{"compound": "disordered RuO2 layer on Ru(0001), with 3.8 OH per nm² (a model of ruthenium's native oxide), carrying the product of O-H* + MoO2Br2 → O-MoO2Br* + HBr", "system": "reaction MoO2Br* + H2 → MoHO2* + HBr, 1.57 nm² cell", "method": "r²SCAN+rVV10", "remark": "one patch of a glass that a learned potential made", "H–Br separation at the saddle point for the bond that forms [Å]": 1.73, "Mo–H separation at the saddle point for the bond that forms [Å]": 1.86, "interatomic H–H distance at the TS for a bond that breaks [Å]": 0.96, "d_TS(Mo–Br) of the bond cleaved in the reaction [Å]": 3.47, "minimum possible magnitude of the transition state's imaginary frequency [1/cm]": 195, "ΔZPE‡ relative to the separated reactants [eV]": 0.10}
{"compound": "amorphous WO3 with a surface OH density of 4.1 per nm², a proxy for native tungsten oxide, with the product of O-H* + MoO2Br2 → O-MoO2Br* + HBr in place", "system": "reaction MoO2Br* + H2 → MoHO2* + HBr, A = 1.46 nm² per cell", "method": "r²SCAN+rVV10", "remark": "one patch of a glass that a learned potential made", "H–Br separation at the saddle point for the bond that forms [Å]": 1.54, "Mo–H separation at the saddle point for the bond that forms [Å]": 1.78, "interatomic H–H distance at the TS for a bond that breaks [Å]": 1.23, "d_TS(Mo–Br) of the bond cleaved in the reaction [Å]": 3.11, "minimum possible magnitude of the transition state's imaginary frequency [1/cm]": 40, "ΔZPE‡ relative to the separated reactants [eV]": 0.08}